We ran r²SCAN+rVV10 on epsilon-FeSi-type NiSi (remark: doubtful: it includes the strain energy of another functional's geometry) and found that its formation energy is -0.39 eV per atom. As measured, NiSi (Pnma) has a formation enthalpy of -89.6 kJ/mol (298 K). We ran r²SCAN+rVV10 on sodium silver gold carbide (Na3Ag2AuC6) (C2/m) and found that its formation energy is 0.31 eV per atom. We ran mBEEF on magnesium lanthanum silicide (MgLaSi2) (I41/amd) (remark: doubtful: it includes the strain energy of another functional's geometry) and found that its formation energy is -0.57 eV per atom. When magnesium cadmium zinc selenide (Mg2CdZnSe4) (Cm) is calculated with r²SCAN+D3(BJ) (remark: doubtful: it includes the strain energy of another functional's geometry), the formation energy is -1.10 eV per atom. We ran SOGGA on intermetallic Ni3Au2In2 (R-3m) and found that its formation energy is -0.08 eV per atom. We ran DFT-HSE06 on intermetallic PdZn3 (I4/mmm) (remark: doubtful: it includes the strain energy of another functional's geometry) and found that its formation energy is -0.45 eV per atom. When Sc5PBi2As2 (Imm2) is calculated with DFT-PBEsol, the formation energy is -1.09 eV per atom. We ran r²SCAN+SOC on Rb2GeBr2I2 (I4/mmm) (remark: doubtful: it includes the strain energy of another functional's geometry) and found that its formation energy is -1.39 eV per atom. We ran PET-MAD-S 1.6+D3(BJ) (machine-learned potential) on SnW2S4Se2 (Cm) and found that its formation energy is -0.57 eV per atom. When Sn2Ba2S5O (I4/mmm) is calculated with AM05, the formation energy is -1.23 eV per atom. We ran MACE-MPA-0 (machine-learned potential) on LaO (I-43m) and found that its formation energy is -2.87 eV per atom. When TiV4Pt5 (P4/mmm) is calculated with r²SCAN+SOC (remark: doubtful: it includes the strain energy of another functional's geometry), the formation energy is -0.67 eV per atom. When BiLa4SbAsTe (P-1) is calculated with DFT-r2SCAN, the formation energy is -1.66 eV per atom. When CdGeBr4 (C2/m) is calculated with rev-vdW-DF2, the formation energy is -0.94 eV per atom. We ran DFT-PBEsol on sodium lithium hafnium oxide (Na2Li2HfO4) (C2/m) and found that its formation energy is -2.42 eV per atom. We ran DFT-r2SCAN on intermetallic FeCoNi5Pt (Immm) and found that its formation energy is -0.10 eV per atom. We ran DFT-r2SCAN on Ta2VO6 (Cm) and found that its formation energy is -2.98 eV per atom. When rubidium lithium bismuth chloride (RbLi2BiCl6) (R-3) is calculated with DFT-PBEsol, the formation energy is -1.60 eV per atom. When intermetallic BaIrAl2In2 (Pmc21) is calculated with DFT-PBEsol, the formation energy is -0.40 eV per atom. When NbAu2 (I4/mmm) is calculated with rVV10+SOC, the formation energy is -0.15 eV per atom. We ran DFT-PBEsol on ZrMgK2Se2S2 (P2/m) and found that its formation energy is -1.41 eV per atom. We ran DFT-PBEsol on bismuth iron oxide (BiFeO3) (R-3c) (remark: doubtful) and found that its formation energy is -1.25 eV per atom. We ran DFT-PBEsol on AuNi7PdAgSr2 (P-6m2) and found that its formation energy is -0.05 eV per atom. We ran PET-OMat-S (machine-learned potential) on vanadium nickel telluride (VNi2Te3) (P21/m) (remark: doubtful: it includes the strain energy of another functional's geometry) and found that its formation energy is -0.31 eV per atom.